First-principles data

DFT-r2SCAN predicts that an In atom (bonded to 6 O; 3.71 Å from the defect) at an O vacancy (charge 0; the missing O was bonded to 1 In and 2 Zn; nearest metals In at 1.7 Å, Zn at 1.7 Å, Zn at 2.6 Å, In at 3.5 Å and In at 3.6 Å) in amorphous In-Zn-O with In:Zn = 5:1 (remark: such values missed their lab check, which had only other elements; a learned potential made the glass; the sign means little, as η is near 1) has a ¹¹⁵In C_Q of -260 MHz and an EFG asymmetry parameter η of 0.99. r2SCAN+rVV10 predicts that Sr-doped rock-salt MgO (4 Sr replacing Mg in 16 formula units) (single stress-free SQS cell, P1, axes apc ≤ bpc ≤ cpc) (remark: this method missed its lab check; the cell is polar, so this may be a frozen ferroelectric's response) has a soft-mode frequency along the a axis of 64 cm^-1, a soft-mode frequency ωs in the b direction of 64 cm^-1, a frequency of the soft mode polarized along c of 88 cm^-1, a Δε_soft/ε_ion along a of 0.53, a relative contribution of the soft mode to the lattice dielectric constant along b of 0.28 and a soft-mode share of the c-axis lattice permittivity of 0.19. DFT-PBEsol gives RhBi₃ (Pnma) (r2SCAN cell and atomic positions, with c > a > b) (remark: without dispersion, so weakly bound layers or chains may lie too far apart) a vF (Fermi-surface average) of 4.77 ×10⁵ m/s. DFT (LDA) predicts that anatase-type TiO₂ ((100) film, 0% epitaxial strain, I41/amd phase, ideal anatase axes) (remark: the same calculation in r2SCAN+rVV10 missed its lab check; r2SCAN+rVV10 missed a lab check of how strain shifts anatase's soft mode) has a soft-mode frequency along the a axis of 240 cm^-1, a soft-mode frequency ωs in the b direction of 240 cm^-1, a frequency of the soft mode polarized along c of 347 cm^-1, a Δε_soft/ε_ion along a of 0.76, a relative contribution of the soft mode to the lattice dielectric constant along b of 0.76 and a soft-mode share of the c-axis lattice permittivity of 1. rev-vdW-DF2//r2SCAN+rVV10 predicts that the reaction Hf(NMe2)4 → Hf(NMe2)3* + NMe2* (Hf(NMe2)4 = tetrakis(dimethylamido)hafnium) at a full inhibitor layer of acetic acid (bound by AcOH + OH* → C2H3O2* + H2O; 4.1 per nm²), less one molecule per cell, on amorphous MoO₃ with 4.1 × 10¹⁴ OH/cm² (model of Mo native oxide) (simulation cell cross-section 1.46 nm²) (remark: not checked against measurements; from a constrained structure, not a true saddle; its electronic state is in doubt; one patch of a glass that a learned potential made; the reference layer relaxed to a lower form) has an activation barrier relative to the adsorbed state of 0.20 eV. DFT-r2SCAN predicts that oxygen vacancy in amorphous Ga–Zn–O (Ga:Zn = 1:5) (Fermi energy at EC, chemical potential set by ½O₂) (remark: a learned potential made the glass; not checked against measurements) has a formation energy standard deviation among defect sites, charge +2 of 0.68 eV and a formation energy standard deviation among defect sites, charge 0 of 0.29 eV. RPBE//r2SCAN+rVV10 gives the reaction O-SiH2(NHtBu)* + H2O → O-SiH2(OH)* + tBuNH2 (co-reactant's ligand exchange; following O-H* + SiH2(NHtBu)2 → O-SiH2(NHtBu)* + tBuNH2; the grafted Si is bonded to one O of the surface) on α-cristobalite SiO2(101) with 4.9 single silanols per nm² (1.63 nm² cell) (remark: r2SCAN+rVV10 missed its lab check on barriers; the saddle covers only part of the step) an Ea from the adsorbed state of 0.74 eV, a TS energy vs. separated reactants of 0.38 eV, a reverse reaction barrier relative to the adsorbed product state of 1.34 eV and an Ea,overall incl. desorption (largest energy increase from any state to a later one) of 0.74 eV. PBEsol on HSE06 geometries gives a Siᵢ center in beta-Si₃N₄ (spin-1/2 center with charge +3, near-Cs symmetry) a combined contribution of all nitrogen atoms to the net spin magnetisation of 0.44 electrons and a combined contribution of all silicon atoms to the net spin magnetisation of 0.56 electrons.